Simulation summary

The initial uptake of MoCl5 after the inhibitor acetylacetone (enol) (100 Pa; a full layer wherever it stays) on bare C54-TiSi2(001) versus amorphous SiO2 with 4.1 OH per nm² (precursor at 10 Pa) was studied in transition-state theory on optB88-vdW//r2SCAN+rVV10 (no better than guessing on published processes) (remark: r2SCAN+rVV10 missed its lab check on sticking probabilities; first steps on ideal surfaces, not a film's selectivity; one patch of a glass that a learned potential made; the slab has a lower form; this approach missed its lab check on selectivity; uptake on SiO2 may be too low; uptake on TiSi2(001) may be too high), where its log10 of the uptake rate on TiSi2(001) over that on SiO2 (250 °C) equals 0.0.